r2SCAN+SOC run on Sr2PtAl in R3m, no. 160 finished: near-Fermi-level density of states (DOS, window half-width ≈ 0.2 eV) = 0.776 states/eV per atom, average electron speed at the Fermi level = 4.218 10⁵ m/s